crystal	space group	system	theory	remark	result
dissociative electron ionisation of an isolated ZnCl2(PH3) molecule into ZnCl2⁺, neutral PH3 and 2 outgoing electrons	-	-	B2GP-PLYP-D3(BJ)//ωB97X-D3(BJ)	not checked against measurements	0 K thermochemical threshold energy 12.14 eV
Al(CH3)F* fragmentation step giving AlF* + CH3* on an Rh(111) slab	-	-	RPBE//rev-vdW-DF2	this method puts whole depositions too far uphill	energy of reaction with all species adsorbed separately -0.04 eV
the gas-phase dissociative electron attachment e⁻ + FeBr(CO) → FeBr⁻ + CO	-	-	ωB97M-V//ωB97X-D3(BJ)	not checked against measurements	0 K thermochemical threshold energy -0.22 eV
surface reaction CH3C(O)NCH2(ads) + O(ads) → CH3C(O)NCH(ads) + OH(ads) on Ir(111)	-	-	rev-vdW-DF2	-	length of the breaking C-H bond in the transition state 1.40 Å; H-O bond length in the transition state (forming bond) 1.24 Å; magnitude of the TS imaginary frequency with the slab atoms held fixed 1556 cm⁻¹; q_ads(TS), net Bader charge -1.00 e; zero-point vibrational energy correction to the forward reaction barrier -0.17 eV
bare (0001) face of ruthenium	-	reaction HfCp(NMe2)3 → C11H22HfN3* + H* (by C-H scission; HfCp(NMe2)3 = (cyclopentadienyl)tris(dimethylamido)hafnium) at a full inhibitor layer of trimethylamine (bound by NMe3 → C3H8N* + ½ H2; 3.2 per nm²), less one molecule per cell,, lateral cell area: 1.57 nm²	r²SCAN+rVV10	not checked against measurements	apparent activation energy relative to the separated reactants -0.55 eV; E_a from the adsorbed state 0.53 eV; shift of the transition-state energy by the inhibitor, inhibited less uninhibited surface, each at its best site 2.51 eV; reaction energy from the separated reactants to the adsorbed products -1.24 eV
melt-quenched amorphous InGaZnO4 (quench rate 270 K/ps)	-	O atom (neighbours Ga at 1.82 Å (which has 3 O), Ga at 1.82 Å (5 O), In at 2.54 Å (6 O); 2.67 Å from the defect) at an O vacancy holding one H (charge -1; as H on metal; the missing O was bonded to 1 In and 2 Ga; nearest metals Ga at 1.7 Å, Ga at 1.8 Å, In at 2.5 Å, Ga at 3.4 Å and Zn at 3.4 Å)	LAK ΔSCF on r²SCAN geometries	not checked against measurements; a learned potential made the glass; metals trap two of the electrons, and in HSE06 such forms are almost never as stable as charge +1; includes a lasting rearrangement of the glass; without the cell's charged background, about 0.2 eV higher per unit of positive charge	O 1s XPS binding energy shift vs. the mean over O atoms in the defect-free film -0.22 eV
BN	F-43m	substitutional Ge impurity at the B site, charge state +1	HSE06 (partly with r²SCAN force constants) + T-matrix	not checked against measurements; the defect's scattering is probably a little low; a weak resonance can come from the cell's size; from a small supercell, whose images affect the defect strongly	resonance frequency for phonon scattering 7.7 THz
amorphous oxide with a metal composition of In:Ga:Zn = 2:1:2	-	Zn atom (bonded to 4 O; 3.47 Å from the defect) at interstitial H (charge -1; as H on metal; nearest metals Zn at 1.6 Å, Zn at 1.7 Å, Ga at 2.8 Å, Zn at 3.3 Å and Ga at 3.3 Å)	r2SCAN	such values missed their lab check; a learned potential made the glass; usually not the lowest form at this charge	⁶⁷Zn quadrupolar coupling constant C_Q 22.1 MHz; asymmetry parameter η of the electric field gradient tensor 0.23
amorphous SiO2 surface with 4.1 OH groups per nm² after bis(tert-butylimido)bis(dimethylamido)molybdenum reacts with O-H* to form O-Mo(NtBu)2(NMe2)* and release dimethylamine	-	reaction Mo(NtBu)2(NMe2)* + H2 → MoH(NtBu)2* + HNMe2, lateral cell area: 1.45 nm²	r²SCAN+rVV10	one patch of a glass that a learned potential made; the slab has a lower form	Bader net atomic charge of the reacting Mo at the saddle point 2.29 e; Bader net atomic charge of the reacting N at the saddle point -1.19 e
TiSi2	Fddd	Ga diffusing by the vacancy mechanism, replacing silicon, with a silicon-site vacancy as its partner, axes labelled in order of increasing length a, b, c	PBEsol on r²SCAN geometries	not checked against measurements; activation energies built on it missed their lab check	E_m in the (001) plane 0.72 eV; upper bound on the migration barrier for three-dimensional diffusion 0.83 eV; highest saddle-point energy for solute jumps, relative to the most stable solute–vacancy pair 0.67 eV
bare (0001) surface of α-Al2O3	-	etch step PF3(g) → F (on 1 Al) + PF2 (on 1 Al and 1 O) (PF3 breaking its P-F bond), periodic slab with a lateral area of 1.37 nm²	HSE06-D3(BJ)//r²SCAN+rVV10	-	computed electronic gap of the starting thin slab model, counting surface states 6.16 eV; position of the slab's highest filled level prior to reaction, with the vacuum level set to zero -7.43 eV; slab LUMO energy vs. vacuum before the reaction step -1.28 eV; computed thin-slab band gap including surface states at the transition state 5.11 eV; computed band gap of the thin slab with adsorbed products, including surface states 6.18 eV
β-Si3N4	P6_3/m	substitutional Pb impurity at the Si site, charge -2, atom: N with 2 Si at 1.67 Å and 1 Pb at 2.23 Å, 2.0 Å from the defect	r²SCAN ΔSCF	such values missed their lab check	N 1s core-level shift relative to the same site in the perfect crystal -2.56 eV; N 1s core-level binding energy shift relative to the average over N sites in the perfect crystal -2.46 eV; initial-state component of the nitrogen 1s XPS chemical shift, referenced to the same crystallographic site in the defect-free host -2.18 eV; final-state term of the N 1s CLS (referenced to the equivalent site in the defect-free bulk) -0.38 eV
Cl-terminated Si(100)-(2×1), one Cl per surface dimer atom	-	Ge2H6 adsorbed, lateral cell area: 1.18 nm²	rev-vdW-DF2//r²SCAN+rVV10	not checked against measurements	adsorption energy of the intact molecule, negative when bound -0.23 eV
the gas-phase dissociation HONO⁻ → NO + OH⁻	-	parent molecule: nitrous acid	ωB97M-V//ωB97X-D3(BJ)	not checked against measurements	dissociation energy D_0 0.70 eV
WC	P-6m2	isolated [0001] nanowire with a diameter of 1.06 nm, made, longitudinal transport at 300 K, one 24-atom W12C12 unit per period	r2SCAN	not checked against measurements; magnetic here, unlike the bulk, perhaps spuriously; functionals differ widely on its moments	Sharvin conductance 8.07 G₀; ballistic Landauer conductance per cross-sectional area G/A 0.707 ×10¹⁵ S/m²; bulk-normalized ballistic conductance per area 3.19; conductivity normalised by its bulk value at the same constant τ 1.90; fraction of the ballistic conductance carried by the more conductive spin channel 51 %
gaseous BHCl⁺	-	singlet, cation of: chlorohydridoboron	ωB97X-D3(BJ)	-	distance between the boron and hydrogen atoms 1.175 Å; distance between the boron and chlorine atoms 1.591 Å; Cl–B–H angle 180 degrees
Al substituting for Ni at the coincidence interface of NiAl(110) with Si-terminated 3C-SiC(111)	-	one antisite atom per 1.16 nm², matched at 10:14 surface cells, rotated by 10.9°, SiC strained by 1.4% and -0.6%	r2SCAN	not checked against measurements; an idealized interface, with no sites tried inside the SiC	E_seg,min (from a substitutional site in bulk NiAl, negative if bound) -0.66 eV
monoclinic HfO2	P21/c	Pd on Hf's site	r²SCAN with HSE06 band edges	a charge may not be stable; such peaks were too low in GaN	emission maximum assuming radiative electron capture by a center of charge -1 1.20 eV
Si vacancy near the interface of SiO2 on the (0001) and (000-1) faces of 4H-SiC	-	6.4 Å deep in 4H-SiC from interface 2, SiO2 on the (000-1) C face, 4-fold C-coordinated site	r2SCAN	one site in one model; shallow levels aren't counted; the defect moves or rebonds away from this site	trap charge state in equilibrium with E_F at E_v of 4H-SiC 2 e; q(E_F = E_C), 4H-SiC -3 e
Cu	Fm-3m	B_i-O_i defect pair, 108-atom host supercell, solutes separated by 1.35 Å, 3 host atoms adjacent to both, 6 copper atoms around B and 4 around O	PBEsol on rescaled r²SCAN geometries	not checked against measurements; the lone B has another site of nearly the same energy	binding energy E_b (positive values indicate an attractive interaction) 0.247 eV
the gas-phase dissociative electron attachment e⁻ + IO → O⁻ + I	-	-	B2GP-PLYP-D3(BJ)//ωB97X-D3(BJ)	not checked against measurements	0 K thermochemical threshold energy 0.66 eV
decomposition of surface-bound CH2CHCHCH to surface-bound CHCHCHCH and hydrogen adatom on Mo(110)	-	-	harmonic transition-state theory on r²SCAN+rVV10//rev-vdW-DF2	the same calculation in rev-vdW-DF2 missed its lab check on barriers	log10 of the forward rate constant in s⁻¹ at 200 °C 10.8; log10 of the forward rate constant in s⁻¹ at 300 °C 11.3; log10 of the forward rate constant in s⁻¹ at 400 °C 11.6; log10 of the site-normalized backward rate constant in s⁻¹ at unit coverages, 300 °C 4.3
the reaction Co(CH2CHCH2)(CO)3* → Co(CH2CHCH)(CO)3* + H* on Co/Si-terminated CoSi(100) precovered with 14.1 Si per nm²	-	1.56 nm² cell	rev-vdW-DF2	this method missed its lab check on clean surfaces' barriers; the surface itself rearranges	transition-state level on the energy profile, with the gas-phase reactant as zero 0.14 eV
adsorbate-free W (110) facet	-	C atom (bonded to 3 H and N; one of 4 alike) of intact adsorbed SiMe2(NMe2)2, surface coverage 0.88 nm⁻²	r²SCAN+rVV10	at best metastable, as a reacted form is lower	C-H bond length (min) 1.09 Å; longest C–H bond length 1.10 Å; d(C–N) 1.49 Å; vertical position with respect to the top non-H surface atom prior to adsorption 3.0 Å
amorphous indium gallium oxide with an atomic In:Ga ratio of 1:2	-	O atom (bonded to 1 In and 2 Ga; 3.06 Å from the defect) at interstitial H (charge -1; as a hydroxyl; nearest metals Ga at 2.3 Å, Ga at 2.5 Å, In at 2.7 Å, Ga at 2.9 Å and In at 3.1 Å)	HSE06 on r²SCAN geometries	such values missed their lab check; a learned potential made the glass; metals trap two of the electrons, and in HSE06 such forms are almost never as stable as charge +1	¹⁷O QCC (C_Q) 5.32 MHz
cubic Sc2O3	-	F at an interstitial site	DD-RSH-CAM	a lower state may be missing; the host's gap may be too wide; the guest may have taken a host atom's site; this method missed its lab check	(3+/2+) triple donor level above the valence band 1.10 eV; (3+/2+) triple donor level below the conduction band 6.18 eV; (2+/1+) double donor level above the valence band 1.62 eV; (2+/1+) double donor level below the conduction band 5.66 eV; (1+/1-) transition level above the valence band 2.39 eV; (1+/1-) transition level below the conduction band 4.88 eV
wurtzite AlN alloyed with La at 4.17% of the cation sites	-	0 GPa, Al46La2N48 quasirandom supercell, single configuration, one polar domain	r²SCAN+rVV10	-	clamped-ion contribution to the piezoelectric constant e33 -0.49 C/m2; internal-relaxation part of the piezoelectric stress coefficient e33 2.04 C/m2; clamped-ion elastic constant C33 452 GPa
HfZrO4	Pc	interstitial O next to interstitial O, polar orthorhombic phase, Hf and Zr in alternate (001) planes, charge +1, spin 1/2, about C1 symmetry, nucleus: Hf with 8 O at 2.05 to 2.36 Å, 2.19 Å from the atom with the most spin	PBEsol on HSE06 geometries	this charge is never the stable one; the isotropic part lacks core polarization	A_iso(¹⁷⁷Hf) -7.50 MHz; ¹⁷⁷Hf dipolar HFC A_dip (A∥ = A_iso + 2A_dip) -0.33 MHz
fluorinated anatase TiO2(001), with 4.7 terminal F per nm²	-	etch step HBr(g) → Br (on 1 Ti) + H (on 1 O) (HBr splitting its H-Br bond, starting over Ti and O), lateral cell area of 1.28 nm²	HSE06-D3(BJ)//r²SCAN+rVV10	not checked against measurements; a higher saddle may lie on the way; the saddle covers only a later part of the step; the saddle covers only part of the step	barrier height for the reverse reaction 0.76 eV
gas-phase dissociative electron attachment e⁻ + AlMe2(dmp) → AlMe2 + dmp⁻	-	dmp: 3-dimethylaminopropyl	r²SCAN-D4//ωB97X-D3(BJ)	not checked against measurements	0 K thermochemical threshold energy 4.20 eV
the aqueous oxidation of the Si-Si bond of SiH2(OH)-SiH2BH3⁻ (a cluster model of boron-doped silicon) by peracetic acid	-	3 further explicit waters, etchant at 1 mol/L, an alternative to the lowest path found, one-step oxidation	r²SCAN-D4/SMD//B3LYP-D4	this method missed its lab check	Gibbs energy of activation at 25 °C taken as the largest increase from the reactants or any preceding minimum 49.1 kJ/mol
clean RuAl(110)	-	C atom (bonded to H, C and N, and to Ru of the surface; one of 2 alike) of intact adsorbed pyrrole, surface coverage 1.00 nm⁻²	RPBE ΔSCF on r²SCAN+rVV10 geometries	not checked against measurements	core-level C 1s binding-energy shift (relative to C bonded to H, N and C in gaseous pyrrole, after adding the adsorbate-free surface's work function) -1.16 eV